When Ga2 In2 Mg1 Mn6 Sn2 (P6/mmm) (double counting: fixed, kelvin: 600) is calculated with PBEsol+DMFT at 600 K with a fixed double counting, the magnetic-ion PDOS normalized to the total DOS at the poorer DMFT gap edge (0 when the gap is absent or determined by a wide band) is 0.0 %. We ran HSEsol on As7 Li1 Rb2 (Cm) and found that its volume is 37.1 Å3/atom. When Ni3Te (I4/mmm) is calculated with r2SCAN+rVV10 (remark: the magnetic order is undecided), the maximum local magnetic moment is 1.05 Bohr magnetons, the saturation magnetisation μ_0M_s is 0.00 T, the magnitude of the spin polarisation of the Fermi-level density of states is 0.0 % and the ferromagnetic stabilization energy relative to the lowest competing magnetic order is -1.9 meV per magnetic atom. When Au1 C2 N2 Rh1 (Cmmm) is calculated with DFT-r2SCAN (remark: the magnetic order is undecided), the magnetic moment is 0.00 μB per atom. When scandium monotelluride (ScTe) (P63/mmc) is calculated with DFT-PBE, the formation energy from the elements is -1.16 eV atom⁻¹. We ran PBEsol+DMFT at 600 K, paramagnetic on Ba4 Ca1 O12 Tc3 (R-3m) (double counting: following, kelvin: 600) and found that its paramagnetic DMFT band gap is 0.0 eV, its maximum persistent local magnetic moment along one axis in the paramagnetic state (DMFT) is 1.8 Bohr magnetons and its largest instantaneous local magnetic moment along one axis from DMFT is 2.28 Bohr magnetons. We ran DD-RSH-CAM on Li1 Na5 O6 (P-62m) and found that its theoretical energy by which the lowest direct gap exceeds the band gap with the DD-RSH-CAM functional is 0.28 eV. We ran HSEsol on K10Pd5Cl24 (P4mm) and found that its magnetic moment is 0.00 μB per atom. When orthorhombic yttrium orthoferrite is calculated with r2SCAN+U, the maximum local magnetic moment is 3.94 Bohr magnetons, the saturation magnetisation μ_0M_s is 0.00 T and the ferromagnetic stabilization energy relative to the lowest competing magnetic order is -206 meV per magnetic atom. Measurements on it find a saturation magnetisation of 0.0106 T (orthoferrite (perovskite), 298 K, weak net moment of canted antiferromagnet). When Lu5Ir3 (P63/mcm) is calculated with DFT-PBE, the B_0 is 96 GPa. When Gd2Zr2O7 (Fd-3m) is calculated with DFT-r2SCAN, the ρ is 6.85 g cm⁻³, the E_hull (compound itself excluded from the hull) is 19 meV atom⁻¹ and the cohesive energy per atom is 7.32 eV atom⁻¹. We ran DFT-r2SCAN on Eu1 H2 Rh1 (P4/mmm) and found that its ρ is 8.54 g cm⁻³, its E_hull (compound itself excluded from the hull) is 27 meV atom⁻¹, its cohesive energy per atom is 3.67 eV atom⁻¹ and its DOS(E_F) is 0.83 per eV per atom. When As2 K4 Mg1 (P-4m2) is calculated with DFT-PBE, the formation energy from the elements is -0.20 eV atom⁻¹. When Cu1 Li2 O4 V1 (Pmn21) is calculated with DFT-r2SCAN, the formation energy from the elements is -2.15 eV atom⁻¹. When Ba1 O6 Pa2 (Immm) is calculated with DFT-r2SCAN, the formation energy from the elements is -3.71 eV atom⁻¹. When InAsF6 (R-3) is calculated with r2SCAN+rVV10, the formation energy from the elements is -2.29 eV atom⁻¹.